Within r2SCAN meta-GGA, LaCs₃Br₆ (Fm3̄m) (constrained to the Cs₃YBr₆ lattice) is found to have a mean distance to the nearest neighbour of 3.218 Å and a mean distance from the La site to its 6 nearest neighbours of 2.883 Å.
ordered Hg₀.₅Zn₀.₅Te (R3̄m) (constrained to the CdZnTe₂ lattice) was studied in r2SCAN meta-GGA, where its mean distance to the nearest neighbour equals 2.908 Å and its mean distance from the Hg site to its 6 nearest neighbours equals 3.057 Å.